formula & symmetry & case & functional & result \\
\hline
rhombohedral Ta$_3$Al$_2$S$_6$ & R32 & - & OFR2 & density of states within about 0.4 eV of the Fermi energy 0.253 states/eV per atom \\
orthorhombic AgCu$_2$GaS$_4$ & Pmn2$_1$ & -3% uniaxial strain parallel to [001] & PBEsol+SOC & density of states within about 0.4 eV of the Fermi energy 0.681 states/eV per atom \\
TaMnSe5 & P21/m & spins alternating (010) planes & LDA & density of states within about 0.4 eV of the Fermi energy 0.405 states/eV per atom; maximum local spin moment 3.156 μB \\
RuCo2IrRh2Al6 & Pmm2 & Pmm2 order with 17% unlike pairs & r²SCAN & density of states within about 0.4 eV of the Fermi energy 0.246 states/eV per atom; degree of spin polarisation around E$_F$ 8.08 %; maximum local spin moment 0.619 μB; energy per atom referenced to the Pmm2-ordered phase with 33% unlike pairs -7.535 meV/atom \\